SiICH₂CHCH₂* → SiCH₂CHCH₂* + I* on the Ni/Si-terminated NiSi(010) surface (lattice parameters b < a < c) by optB88-vdW//rev-vdW-DF2 (remark: not checked against measurements) => reaction energy with each species adsorbed separately -0.02 eV
splitting of chemisorbed AlHCl into adsorbed AlH and a chlorine adatom on Al-terminated NiAl(100) by harmonic transition-state theory on rev-vdW-DF2 (remark: this method missed its lab check on barriers; an earlier saddle may be higher) => log10(kf/s⁻¹) at 200 °C 9.5, log10(kf/s⁻¹) at 300 °C 9.9, log10(kf/s⁻¹) at 400 °C 10.2, common logarithm of the rate constant of the back reaction in s⁻¹ per site, at 300 °C and unit coverages 7.1